Calculated properties

Q: What does r²SCAN give for Sc at the Σ5 symmetric tilt grain boundary on the (210) plane with [001] tilt axis in fcc Cu (area per solute atom of 0.86 nm²) (remark: this method missed its lab check)?
A: The segregation energy at the most stable site, relative to a substitutional site in bulk Cu (negative = favorable segregation) is -0.89 eV.